Calculated properties

hexagonal cesium rubidium bismuth arsenide (Cs4Rb2BiAs) (P-6m2, no. 187)
functional: r²SCAN+rVV10
first-neighbor distance r(Rb–As): 3.62 Å
first-neighbor distance r(Rb–Bi): 3.62 Å
smallest cesium–cesium separation d_min: 3.74 Å
first-neighbor distance r(Cs–As): 3.78 Å

BaAl2Ti2O8 (P-3)
functional: r2SCAN
first-neighbor distance r(Al–O): 1.73 Å
first-neighbor distance r(Ti–O): 1.76 Å
first-neighbor distance r(Ba–O): 2.78 Å

monoclinic sodium manganese plutonium sulfide (Na2MnPuS4) (P2/m, no. 10)
functional: r2SCAN
first-neighbor distance r(Mn–S): 2.62 Å
first-neighbor distance r(Pu–S): 2.65 Å
first-neighbor distance r(Na–S): 2.85 Å

tetragonal cadmium aluminum rhodium oxide (CdAlRhO4) (P4_122, no. 91)
functional: r2SCAN
first-neighbor distance r(Al–O): 1.91 Å
first-neighbor distance r(Rh–O): 2.06 Å
first-neighbor distance r(Cd–O): 2.15 Å

tetragonal Zr-Ta-Zn compound Zr4TaZn5 (P4/mmm, no. 123)
functional: r2SCAN
first-neighbor distance r(Ta–Zn): 2.75 Å
first-neighbor distance r(Zr–Zn): 2.87 Å

KBaVS4 (P21/m)
functional: r²SCAN+rVV10
first-neighbor distance r(V–S): 2.13 Å
first-neighbor distance r(Ba–S): 3.12 Å
first-neighbor distance r(K–S): 3.25 Å

orthorhombic nickel gallium aluminum oxide (NiGaAlO4) (Imma, no. 74)
functional: r²SCAN+U
first-neighbor distance r(Ga–O): 1.85 Å
first-neighbor distance r(Al–O): 1.88 Å
first-neighbor distance r(Ni–O): 2.02 Å

monoclinic LaCs3Sb2Te6 (C2/m, no. 12)
functional: r²SCAN+rVV10
first-neighbor distance r(Sb–Te): 3.10 Å
first-neighbor distance r(La–Te): 3.23 Å
first-neighbor distance r(Cs–Te): 3.74 Å

hexagonal Y-Mg-Pt-Ag compound Y3Mg3Pt2Ag (P-62m, no. 189)
functional: r2SCAN
first-neighbor distance r(Mg–Ag): 2.76 Å
first-neighbor distance r(Mg–Pt): 2.86 Å
first-neighbor distance r(Y–Pt): 3.02 Å

orthorhombic La-Rh compound La2Rh3 (Cmce, no. 64)
functional: r2SCAN
smallest rhodium–rhodium separation d_min: 2.63 Å
first-neighbor distance r(La–Rh): 2.93 Å

monoclinic rubidium gadolinium iodide (Rb3GdI6) (C2, no. 5)
functional: r²SCAN+rVV10
first-neighbor distance r(Gd–I): 3.07 Å
first-neighbor distance r(Rb–I): 3.58 Å

trigonal cesium calcium copper fluoride (Cs3CaCu2F9) (P-3m1, no. 164)
functional: r2SCAN
first-neighbor distance r(Cu–F): 2.06 Å
first-neighbor distance r(Ca–F): 2.28 Å
first-neighbor distance r(Cs–F): 3.01 Å

cubic plutonium bismuth hydride (Pu3BiH3) (Pm-3n, no. 223)
functional: r2SCAN
first-neighbor distance r(Pu–H): 2.25 Å
first-neighbor distance r(Pu–Bi): 3.57 Å

monoclinic cesium copper bromide (Cs2Cu2Br5) (C2/m, no. 12)
functional: r²SCAN+rVV10
first-neighbor distance r(Cu–Br): 2.37 Å
first-neighbor distance r(Cs–Cu): 3.64 Å

monoclinic Sr-In-Sn compound Sr3In2Sn2 (C2/m, no. 12)
functional: r2SCAN
first-neighbor distance r(In–Sn): 2.85 Å
first-neighbor distance r(Sr–In): 3.41 Å

V4MoMn (P4/mmm)
functional: r2SCAN
first-neighbor distance r(V–Mn): 2.56 Å
smallest vanadium–vanadium separation d_min: 2.60 Å
first-neighbor distance r(V–Mo): 2.61 Å